DFT results

## a-InGaZnO₄ (low density, 4.75 g/cc), O atom (bonded to 2 In and 1 Ga; 3.98 Å from the defect) at an O vacancy (charge +2; the missing O was bonded to 1 In, 1 Ga and 1 Zn; nearest metals In at 2.4 Å, Zn at 2.5 Å, Ga at 3.0 Å, Ga at 3.4 Å and Zn at 3.8 Å)
r²SCAN results
remark: such values missed their lab check; a learned potential made the glass; includes a lasting rearrangement of the glass
¹⁷O quadrupolar coupling constant C_Q: 4.79 MHz
quadrupole asymmetry parameter η: 0.28

## amorphous In-Ga-Zn oxide (In:Ga:Zn = 5:1:3), O atom (bonded to 1 In and 2 Ga; 2.40 Å from the defect) at interstitial H (charge -1; as a hydroxyl; nearest metals Zn at 2.3 Å, Zn at 2.6 Å, Zn at 2.6 Å, In at 2.7 Å and Ga at 3.0 Å)
LAK on r2SCAN geometries results
remark: such values missed their lab check; a learned potential made the glass; it may ionize in a larger cell; metals trap two of the electrons, and in HSE06 such forms are almost never as stable as charge +1
¹⁷O quadrupolar coupling constant C_Q: 4.91 MHz

## a-In–Ga–Zn–O with cation ratio In:Ga:Zn = 10:1:1, O atom (bonded to 2 In and 1 Ga at 1.92 to 2.11 Å), defect-free, quenched sample 2
r²SCAN results
remark: such values missed their lab check; a learned potential made the glass
¹⁷O quadrupolar coupling constant C_Q: 3.33 MHz
quadrupole asymmetry parameter η: 0.52

## amorphous In-Ga-Zn oxide (In:Ga:Zn = 3:1:1), O atom (bonded to 2 In and 1 Ga at 1.84 to 2.15 Å) (the lower in coupling of 2 such), defect-free, quenched sample 2
r²SCAN results
remark: such values missed their lab check; a learned potential made the glass
¹⁷O quadrupolar coupling constant C_Q: -3.51 MHz
quadrupole asymmetry parameter η: 0.64

## a-In–Ga–Zn–O with cation ratio In:Ga:Zn = 2:1:1, O atom (bonded to 2 In, 1 Ga and 1 Zn; to 3 In and 1 Ga without the defect; 2.82 Å from the defect) at an O vacancy holding one H (charge +1; as H on metal; the missing O was bonded to 1 In, 1 Ga and 1 Zn; nearest metals Zn at 1.7 Å, In at 2.1 Å, Ga at 2.5 Å, Ga at 3.0 Å and Zn at 3.6 Å)
HSE06 on r2SCAN geometries results
remark: such values missed their lab check; a learned potential made the glass; includes a lasting rearrangement of the glass
¹⁷O quadrupolar coupling constant C_Q: -2.31 MHz

## amorphous In-Ga-Zn oxide (In:Ga:Zn = 2:3:1), O atom (bonded to 3 Ga; 3.57 Å from the defect) at an O vacancy (charge +2; the missing O was bonded to 1 In, 2 Ga and 1 Zn; nearest metals Ga at 1.9 Å, Ga at 2.2 Å, Zn at 2.3 Å, In at 2.7 Å and Ga at 3.0 Å)
r²SCAN results
remark: such values missed their lab check; a learned potential made the glass
¹⁷O quadrupolar coupling constant C_Q: 5.29 MHz
quadrupole asymmetry parameter η: 0.77